Calculated properties

MACE-MPA-0 (machine-learned potential) gives GaAlS3 in R-3c (remark: without LO-TO splitting) a highest-frequency Γ mode without LO–TO splitting of 384 cm^-1. PBE gives LuTaO4 in Cmmm (remark: without LO-TO splitting) a highest-frequency Γ mode without LO–TO splitting of 789 cm^-1.